DFT results

r2SCAN+rVV10 with HSE06 band edges run on InGaSb2(100) [zincblende (110)]/TiNb3O6(10-11) heterostructure finished: E_v(InGaSb2) - E_v(TiNb3O6) = 0.54 eV, E_c(InGaSb2) - E_c(TiNb3O6) = -0.69 eV
r2SCAN+rVV10 run on I4/mmm NbPd3(101) on P63/mmc GaS(0001) finished: smallest cross-interface atomic separation = 2.38 Å, interface dipole barrier = -1.44 eV
r2SCAN with HSE06 band edges run on film of ScAg on 6H-SiC(0001) (remark: this method failed its lab check) finished: n-type Schottky barrier = 1.21 eV, p-type Schottky barrier = 1.70 eV
HSE06 + SOC run on GaAs0.3125Sb0.6875/Al0.3125Ga0.6875As0.4375Sb0.5625 on InP(001) finished: E_c(Al0.3125Ga0.6875As0.4375Sb0.5625) - E_c(GaAs0.3125Sb0.6875) = 0.210 eV, E_v(GaAs0.3125Sb0.6875) - E_v(Al0.3125Ga0.6875As0.4375Sb0.5625) = 0.265 eV, calculated energy gap of GaAs0.3125Sb0.6875 = 0.652 eV, calculated energy gap of Al0.3125Ga0.6875As0.4375Sb0.5625 = 1.127 eV
DFT (r2SCAN) run on VB on GaAs(110) finished: interfacial energy per unit area (γ_int) = 2.14 J/m²
r2SCAN+rVV10 with HSE06 band edges run on InSe(0001) [P63/mmc]/Dy2O3(110) heterostructure (remark: 4f levels left out) finished: E_v(InSe) - E_v(Dy2O3) = 0.67 eV, E_c(InSe) - E_c(Dy2O3) = -3.70 eV
r2SCAN+rVV10 run on InAs(110)/CdZnTe2(100) [zincblende (110)] heterostructure, fit 2 (remark: not checked against measurements) finished: E_v(InAs) - E_v(CdZnTe2) = -0.05 eV, E_c(InAs) - E_c(CdZnTe2) = -1.14 eV
r2SCAN+rVV10 run on film of InAs(110) on Si3Ge(112) [diamond structure (110)] finished: work per unit area to separate the interface into two free surfaces = 1.54 J/m², smallest cross-interface atomic separation = 2.36 Å, interface dipole barrier = -0.55 eV
r2SCAN+rVV10 run on film of Bi3Se4(0001) on KAgO(211) finished: smallest cross-interface atomic separation = 2.88 Å, interface dipole barrier = 1.44 eV
r2SCAN+rVV10 run on film of TaO2(100) on HfO2(011) [Pbca] (remark: this method failed a lab check: work of separation) finished: work per unit area to separate the interface into two free surfaces = 2.01 J/m²
r2SCAN+rVV10 run on film of Ta3N5(001) on Si(111) finished: smallest cross-interface atomic separation = 1.77 Å
r2SCAN+rVV10 with HSE06 band edges run on Ag3PSe4(010) with a NbP(001) overlayer (remark: this method failed a lab check: a barrier's change between two metals on one substrate) finished: n-type Schottky barrier = 0.57 eV, p-type Schottky barrier = 0.76 eV